Computed values

## cesium hexaiodostannate double perovskite
HSE06 results
calculated direct band gap: 0.962 eV

## Pb2SnSSe2 (P-3m1)
CAM-B3LYP results
calculated direct band gap: 2.604 eV

## Cd4Hg6TeS3Se6 (Pm)
B1WC results
remark: doubtful
calculated direct band gap: 0.307 eV

## Zr2S2SeTe (Pm)
r2SCAN+rVV10 results
calculated direct band gap: 0.537 eV